LuHO [#14] was studied in Boltzmann equation in r²SCAN, where its off-diagonal share of the lattice thermal conductivity at room temperature from r2SCAN Boltzmann transport equals 1.00 %, its κ$_{L}$,max/κ$_{L}$,min at room temperature (r2SCAN, BTE) equals 2.03, its lattice thermal conductivity along the least conductive direction at room temperature (BTE, r2SCAN) equals 14.64 W/(m K), its mean relative phonon linewidth at room temperature (BTE, r2SCAN) equals 1.00 %, its average κ$_{L}$ at room temperature (BTE, r2SCAN) equals 23.55 W/(m K) and its average lattice thermal conductivity at room temperature for a grain size of 20 nm (r2SCAN) equals 6.1 W/(m K).
ordered AlAs$_{0.2}$P$_{0.8}$ [#36] was studied in r²SCAN+rVV10, where its bulk modulus equals 89 GPa.
SnInGeTe$_{3}$ [#156] was studied in r2SCAN, where its crystal density equals 6.46 g/cm3, its E$_{hull}$ (compound itself excluded from the hull) equals 92 meV atom⁻¹, its cohesive energy equals 2.92 eV per atom and its D(E$_{F}$) equals 0.31 per eV per atom.
WLi$_{4}$O$_{5}$ [#79] was studied in r²SCAN+U, of the electrons alone, at long wavelengths, where its birefringence Δn equals 0.035 and its refractive index n equals 1.951.
Within r2SCAN, Ga$_{3}$Mg$_{14}$La$_{2}$ [#166] is found to have a frequency shift per unit pressure of the highest Gamma-point phonon of 10.09 cm⁻¹ per GPa, a Gruneisen parameter of the highest-frequency Gamma-point phonon of 1.47, a pressure-induced shift rate of the highest-frequency Raman peak of 9.93 cm⁻¹ per GPa, a minimum Grüneisen parameter of zone-center modes above 50 cm⁻¹ of 0.94 and a hydrostatic bulk modulus of 46 GPa.
NiMn4O5 [R-3m] was studied in r²SCAN+U, where its net magnetic moment μ equals 0.0 μB/atom.
Within r2SCAN, PtMgO$_{3}$ [#12] is found to have a net magnetic moment μ of 0.0 μB/atom.
Within r2SCAN, a (10$\bar{1}$1)-oriented MgPbS$_{2}$ surface [#166] is found to have a surface formation energy of 0.4 J/m^2.